{"compound": "Pt2ThSi2", "space_group": "No. 129", "method": "DFT-LDA", "DOS within ~0.2 eV of EF [states/eV per atom]": 0.333}
{"compound": "LaB2O4Cl", "space_group": "No. 2", "system": "F_{O} (site 3 of 4), 1 of 16 replaced", "method": "GGA-PBEsol", "cell length a [Å]": 4.258, "b lattice parameter [Å]": 6.552, "c-axis lattice parameter [Å]": 8.039, "mean distance between the dopant and the closest atom [Å]": 1.481, "atomic volume change ΔΩ/Ω0 [%]": -0.321}
{"compound": "B2 MoW", "system": "(110)-oriented surface, 9.0 Å thick layer", "method": "EAM (force field)", "surface formation energy [J m⁻²]": 2.39}
{"compound": "Zr3HfCN3", "space_group": "No. 47", "system": "Hf_{Zr} (q = 0) (site 1 of 2), supercell size: 32 atoms, reference: pure elements", "method": "GGA-PBEsol", "defect formation energy [eV]": -0.02}
{"compound": "Ru2Ir", "space_group": "Immm", "system": "(100) surface, 5.4 Å film", "method": "GGA-PBE", "DOS within ~0.2 eV of EF [states/eV per atom]": 1.305}
{"compound": "Bi2GaIn", "space_group": "No. 166", "method": "WC", "DOS within ~0.2 eV of EF [states/eV per atom]": 0.598, "Fermi-surface average of vF [10⁵ m/s]": 9.709}
{"compound": "CsCu4As3", "space_group": "P4/mmm", "system": "Si substituting for As (8-fold site), 1 in 12", "method": "GGA-PBE", "cell length a [Å]": 4.112, "c-axis lattice parameter [Å]": 10.09, "average distance from the impurity site to the 8 nearest atoms [Å]": 2.423, "atomic volume change ΔΩ/Ω0 [%]": -0.706}
{"compound": "MoNbTa4C6", "space_group": "No. 8", "method": "r²SCAN", "formation energy per atom [eV per atom]": -0.59}
{"compound": "Mg3STe2", "space_group": "No. 156", "system": "(11-20)-oriented surface, 10.9 Å thick layer", "method": "GGA-PBEsol", "E_vac − E_CBM [eV]": 3.43}
{"compound": "W3TaTi2", "space_group": "No. 156", "system": "(11-20)-oriented surface, 6.7 Å thick layer", "method": "DFT-LDA", "remark": "doubtful: it includes the strain energy of another functional's geometry", "surface formation energy [J m⁻²]": 3.11}
{"compound": "ZnCd3Cl8", "space_group": "No. 12", "method": "MACE-MPA-0+D3(BJ) (machine-learned potential)", "remark": "without LO-TO splitting", "highest-frequency Γ mode without LO–TO splitting [cm^-1]": 241}
{"compound": "Mg3ICl5", "space_group": "No. 157", "system": "freestanding sheet, 1 layer thick", "method": "PET-OMAD-S+D3(BJ) (machine-learned potential)", "formation energy per atom [eV per atom]": -1.83}
{"compound": "ZnHgSSe", "space_group": "No. 160", "system": "(11-20)-oriented surface, 8.3 Å thick layer", "method": "DFT-LDA", "valence band maximum below the vacuum level [eV]": 5.84}
{"compound": "NiSi3P4", "space_group": "No. 42", "system": "Li_{i} (q = 0), (110) biaxial strain ε = +0.75%, 32-atom cell, relative to the pure elements", "method": "GGA-PBE", "remark": "doubtful: it includes the strain energy of another functional's geometry", "defect formation energy [eV]": 0.73}
{"compound": "MgHgZnS3", "space_group": "P3m1", "system": "(11-20) surface, 6.0 Å film", "method": "GGA-PBEsol", "valence band maximum below the vacuum level [eV]": 5.94}
{"compound": "SnSSe", "space_group": "No. 186", "system": "freestanding sheet, 2L", "method": "HSE06@PBE", "remark": "doubtful", "E_vac − E_CBM [eV]": 5.37}